According to r2SCAN+rVV10, the reaction OH* + CF3COOH → O2CCF3* + H2O (surface group's replacement) on low-cristobalite SiO2(101) with 4.9 single silanol groups per square nanometre (lateral cell area of 1.63 nm²) has a ZPE contribution to the adsorption energy of the precursor state before reaction of 0.04 eV and a change in zero-point energy from the separated reactants to the separated products of -0.08 eV.